Computed values

With DFT-PBEsol, we obtain for In$_2$GaB$_2$N$_5$ (Cm) a V/N of 10 Å³ per atom.
With DFT-HSE06, we obtain for HgCd$_2$SeTe$_2$ (Cm) a unit-cell parameter a of 15.06 Å, a b of 4.550 Å, a cell length c of 6.415 Å, a density of 6.340 g/cm^3, an average nearest-neighbor distance of 2.727 Å and a ∠(a, c) of the conventional cell of 115.2 degrees.
Calculations on CoFeZrSc (P4mm) with r2SCAN+rVV10 yield a calculated band gap E$_g$ of 0.0 eV.
Calculations on ordered AlP$_{0.6}$As$_{0.4}$ (I$\bar{4}$m2) with PET-OMAD-S (machine-learned potential) yield a Hill-averaged shear modulus G$_H$ of 39.49 GPa, an aggregate Young's modulus Y (VRH) of 101.2 GPa, a C11 of 138.7 GPa, a C12 of 34.67 GPa, a C13 of 59.46 GPa and a C33 of 110.8 GPa.
Calculations on Co$_4$MoTi$_5$ (P4/mmm) ((110) in-plane biaxial strain of -1.5%) with r2SCAN+rVV10 yield a N(E) within ~0.2 eV of E$_F$ of 0.934 states/eV per atom, a ΔE vs. the undeformed cell of 5.249 meV atom⁻¹ and an average in-plane normal stress (+ tensile, − compressive) of -4.506 GPa.
Calculations on Sn$_3$SSe$_2$Te$_3$ (P3m1) with rev-vdW-DF2 yield a lowest Γ-point phonon frequency excluding acoustic modes (imaginary reported as negative) of 13.86 cm^-1.
With DFT-PBEsol, we obtain for Cd$_2$SrRb$_2$S$_4$ (C2/m) ((001) in-plane biaxial strain of +2%, no out-of-plane cell relaxation) (remark: without LO-TO splitting) a top zone-centre optical mode of 285 cm^-1.
With PET-OMAD-S+D3(BJ) (machine-learned potential), we obtain for Hg$_2$CdMgSe$_4$ (I$\bar{4}$2m) (uniaxial [100] strain of +1.6%) a V/N of 27 Å³ per atom.
With DFT-r2SCAN, we obtain for Cs3H2F (Immm) (+1.5% biaxial strain in the (001) plane) a V/N of 31 Å³ per atom.
Calculations on ScTiIr2 (Cmmm) with MACE-MPA-0 (machine-learned potential) (remark: doubtful: it relaxed to a cell whose proportions differ from the given one's by over 8%) yield a V/N of 16 Å³ per atom.
With DFT-PBEsol, we obtain for IrZrSb (F$\bar{4}$3m) an effective mass of electrons of 0.40 m₀.
With mBJ, we obtain for KCu3Se2 (P-3m1) a harmonic mean of the directional hole effective masses of 0.751 m₀.
Calculations on ScBaLiP$_2$ (I$\bar{4}$m2) with MACE-MPA-0 (machine-learned potential) yield a V/N of 23 Å³ per atom.
With HISS, we obtain for Ga$_2$Se$_2$Te (Immm) (remark: doubtful) a N(E) within ~0.2 eV of E$_F$ of 0.153 states/eV per atom.
With WC, we obtain for PbNiCa (P4/nmm) a lowest Γ-point phonon frequency excluding acoustic modes (imaginary reported as negative) of 42.85 cm^-1.
Calculations on Au$_2$P$_2$Se$_3$O (Cm) with HSE06+D3(BJ) yield a N(E) within ~0.2 eV of E$_F$ of 0.126 states/eV per atom, a Hill-averaged shear modulus G$_H$ of 16.26 GPa, an aggregate Young's modulus Y (VRH) of 43.02 GPa, a Poisson's ratio (Voigt–Reuss–Hill average) of 0.323, a speed of sound (longitudinal, polycrystalline) of 2.956 km s⁻¹ and a polycrystalline transverse sound velocity of 1.510 km s⁻¹.